Task: estimate the r²SCAN result for a (100) slab of AlCu2Sc (Fm-3m) (a half layer of Cu termination above ScAl).
Answer: Δz of surface Cu (positive away from the slab center) -0.17 Å

Task: estimate the r²SCAN result for the (111) surface of cubic Laves phase YCo2 (Fd-3m) (ending in half a plane of Co over Y).
Answer: Δz of surface Co (positive away from the slab center) -0.43 Å